Calculated properties

DFT (LDA) run on calcite CaCO3 (R-3c), -1.5% uniaxial strain along [0001] finished: electron effective mass = 1.63 m₀
DFT-PBEsol run on B2NP (I-42d), under biaxial strain of +1.5% in the (110) plane, other dimensions fixed finished: electron effective mass = 0.34 m₀
r2SCAN+D3(BJ) run on rock-salt KBr (Fm-3m) finished: electron effective mass = 0.39 m₀; vs expt.: electron mass 0.7 m_e (polaron mass, cyclotron resonance)
GLLB-SC run on InLiO2 (I41/amd), ε_biax = +2% in the (001) plane finished: electron effective mass = 0.36 m₀
DFT (LDA) run on BAlP2 (P-4m2) finished: electron effective mass = 0.45 m₀
DFT-r2SCAN run on Al2InAs2Sb (I-4m2) finished: electron effective mass = 0.11 m₀
DFT-r2SCAN run on ordered Ga0.5Al0.5P (P-4m2), ε_biax = +2% in the (001) plane finished: electron effective mass = 0.29 m₀
WC run on Mg2SiO4 (Fd-3m), under uniaxial strain of +1.6% in the [001] direction finished: electron effective mass = 0.37 m₀